amorphous InGaZnO4 of low density (5.24 g/cm³), O atom (bonded to 2 In, 1 Ga and 1 Zn; 3.79 Å from the defect) at interstitial H (charge -1; as a hydroxyl; nearest metals Ga at 2.4 Å, Zn at 2.5 Å, Zn at 2.5 Å, In at 2.6 Å and In at 3.1 Å) by r2SCAN (remark: such values missed their lab check; a learned potential made the glass; metals trap two of the electrons, and in HSE06 such forms are almost never as stable as charge +1; includes a lasting rearrangement of the glass) -> electric quadrupole coupling constant C_Q of the O-17 nucleus 2.92 MHz, EFG asymmetry parameter η 0.62